{"compound": "cesium lithium sulfide (CsLi3S2)", "space_group": "C2/m", "system": "gap: G0W0", "method": "the Bethe-Salpeter equation (on r²SCAN's bands, from G0W0's gap)", "calculated photon energy of the first bright exciton (counted from G0W0's gap) [eV]": 4.81}
{"compound": "Mo3AlSi5", "space_group": "C2", "method": "r2SCAN", "root-mean-square Fermi velocity [10⁵ m/s]": 3.83}
{"compound": "Na2Ca5O5", "space_group": "I4/mmm", "method": "r2SCAN", "volume [Å³ per atom]": 16.9}
{"compound": "yttrium selenide (YSe2)", "space_group": "P4/nmm", "method": "optB86b-vdW", "energy of formation [eV per atom]": -1.67}
{"compound": "La-Pb compound La4Pb3", "space_group": "I-43d", "method": "r²SCAN+rVV10", "density [g/cm³]": 8.14, "energy above competing phases [meV/atom]": -31, "cohesive energy [eV/atom]": 4.59, "states at Fermi level [per eV per atom]": 0.05}
{"compound": "rubidium zinc scandium sulfide (RbZn2ScS4)", "space_group": "P-3m1", "system": "temperature: 300", "method": "r2SCAN", "share of the heat-carrying phonons' scattering that is by four-phonon collisions at 300 K by the Boltzmann equation in r2SCAN [%]": 8, "free path beyond which half of the heat is carried at 300 K by the Boltzmann equation in r2SCAN [nm]": 29.7}
{"compound": "thallium lanthanum cadmium selenide (TlLaCd3Se5)", "space_group": "P3m1", "method": "evGW0", "calculated band gap [eV]": 1.73}
{"compound": "Lu-Re-Al compound Lu2ReAl", "space_group": "Fm-3m", "method": "r2SCAN", "calculated band gap [eV]": 0.00}